CsPbTlCl6 (P312) by DFT-LDA → electron effective mass 1.63 m_e
MgCd4SeTe4 (Imm2) by HISS → electron effective mass 0.13 m_e
Ba2CdCaSe4 (P2/m) by r2SCAN meta-GGA → electron effective mass 0.21 m_e
LaYW2N6 (Amm2) by DFT (PBEsol) → electron effective mass 0.75 m_e
Cd6Te5Se (P31m) by GLLB-SC → electron effective mass 0.09 m_e
ordered Cd0.8Mg0.2S (R3m) by WC → electron effective mass 0.15 m_e
CsNaTa2O6 (Fm-3m) by r2SCAN meta-GGA → electron effective mass 0.42 m_e
Tl2SnZn2Te4 (C2/m) by PBEsol+U (remark: doubtful: the gap is so narrow that the bands may be inverted) → electron effective mass 0.18 m_e
CsKAuP (P21/m) by AK13 → electron effective mass 0.44 m_e
RbAsCl3F (P1) by DFT-LDA → electron effective mass 1.77 m_e
Au2CdGeSe2S2 (P1) by rev-vdW-DF2 → electron effective mass 0.52 m_e
B3P2N (P3m1) by DFT (PBEsol) (remark: doubtful: the gap is so narrow that the bands may be inverted) → electron effective mass 0.47 m_e
KAgO2 (C2/m) by DFT (PBEsol) → electron effective mass 0.82 m_e
ScInN2 (P3m1) by r2SCAN meta-GGA → electron effective mass 0.22 m_e
Sr3TiSn2O9 (P-3m1) by r2SCAN+D3(BJ)-ATM → electron effective mass 1.27 m_e
NaLi2Nb3O6 (Cm) by LMBJ (remark: doubtful) → electron effective mass 1.95 m_e